Simulation summary

Within r2SCAN+D3(BJ), W3ReS4Se4 (P3m1) ((0001) in-plane biaxial strain of +1%) is found to have a lattice constant a of 3.267 Å, a lattice constant c of 25.19 Å, a density of 8.430 g/cm³, a mean distance to the nearest neighbour of 2.448 Å, a shortest distance from W to its first shell of neighbours of 2.420 Å and a longest distance from W to its first shell of neighbours of 2.532 Å.
Within r²SCAN, PbZnSTe (P4/mmm) (external pressure of 1 GPa) is found to have a lattice constant a of 4.040 Å, a lattice constant c of 6.184 Å, a density of 7.112 g/cm³, a mean distance to the nearest neighbour of 2.857 Å, a shortest distance from Te to its first shell of neighbours of 2.857 Å and a longest distance from Te to its first shell of neighbours of 3.092 Å.
CrBiMoSb3 (Pm) (+2.4% uniaxial strain along [100]) was studied in GGA-PBEsol, where its lattice constant a equals 6.327 Å, its lattice constant b equals 3.221 Å, its lattice constant c equals 6.920 Å, its density equals 8.508 g/cm³, its mean distance to the nearest neighbour equals 2.731 Å and its shortest distance from Mo to its first shell of neighbours equals 2.704 Å.
WMo2ReS8 (Pmm2) (-0.75% [001] uniaxial strain) was studied in PBE+D3(BJ), where its lattice constant a equals 3.142 Å, its lattice constant b equals 12.08 Å, its lattice constant c equals 5.415 Å, its density equals 6.612 g/cm³, its mean distance to the nearest neighbour equals 2.392 Å and its shortest distance from S to its first shell of neighbours equals 2.369 Å.
PbCaTi2O6 (P4/mmm) (external pressure of 8 GPa) was studied in GGA-PBEsol, where its lattice constant a equals 3.829 Å, its lattice constant c equals 7.665 Å, its density equals 6.487 g/cm³ and its mean distance to the nearest neighbour equals 2.061 Å.
Within GGA-PBEsol, MgZnO2 (Cm) (-1.5% biaxial strain in the (001) plane) is found to have a lattice constant a of 11.54 Å, a lattice constant b of 3.221 Å, a lattice constant c of 5.669 Å, a density of 4.324 g/cm³, a mean distance to the nearest neighbour of 1.959 Å and a shortest distance from O to its first shell of neighbours of 1.953 Å.
Within GGA-PBE, Co4HfZrSi4 (C2/m) (-1% biaxial strain in the (100) plane) is found to have a lattice constant a of 10.39 Å, a lattice constant b of 3.697 Å, a lattice constant c of 7.396 Å, a density of 7.728 g/cm³, a mean distance to the nearest neighbour of 2.357 Å and a shortest distance from Si to its first shell of neighbours of 2.229 Å.
Within GGA-PBEsol, an atomically thin sheet of HfSn3Se6S2 is found to have a lattice constant a of 7.514 Å, a lattice constant b of 12.98 Å, a mean distance to the nearest neighbour of 2.641 Å, a height between the outermost atoms of 3.228 Å, a shortest distance from Sn to its first shell of neighbours of 2.613 Å and a longest distance from Sn to its first shell of neighbours of 2.708 Å.
ordered InTe0.5Se0.5 (R3m) (external pressure of 8 GPa) was studied in r2SCAN+D3(BJ), where its lattice constant a equals 3.962 Å, its lattice constant c equals 24.03 Å, its density equals 6.652 g/cm³, its mean distance to the nearest neighbour equals 2.653 Å, its shortest distance from Se to its first shell of neighbours equals 2.600 Å and its longest distance from Se to its first shell of neighbours equals 2.600 Å.
Y2HfGeO7 (Cm) was studied in GGA-PBEsol, where its lattice constant a equals 6.857 Å, its lattice constant b equals 9.258 Å, its lattice constant c equals 5.270 Å, its density equals 5.474 g/cm³, its mean distance to the nearest neighbour equals 1.908 Å and its β of the conventional cell equals 101.2 °.
β-SnSe (Cmcm) was studied in rev-vdW-DF2, where its lattice constant a equals 4.265 Å, its lattice constant b equals 11.75 Å, its lattice constant c equals 4.274 Å, its density equals 6.129 g/cm³ and its mean distance to the nearest neighbour equals 2.741 Å. In the lab, SnSe (Pnma) shows a density of 6.13 g/cm³.
Within GGA-PBEsol, W2MoO9 (Cmmm) is found to have a lattice constant a of 7.407 Å, a lattice constant b of 12.80 Å, a lattice constant c of 3.803 Å, a density of 5.598 g/cm³, a mean distance to the nearest neighbour of 1.901 Å and a shortest distance from O to its first shell of neighbours of 1.897 Å.